[HSE] ThSeF₂ in #59: formation energy = -3.42 eV per atom
[GGA-PBEsol] MgIn₂SeS₂Te in #1, on the lattice of MgGa2SeS2Te (remark: without LO-TO splitting): highest zone-center phonon frequency = 368 cm⁻¹
[r²SCAN] Ca₄SOF₄ in #12 (remark: without LO-TO splitting): highest zone-center phonon frequency = 375 cm⁻¹
[GLLB-SC] W₂SeSTe₂ in #6: calculated band gap = 0.83 eV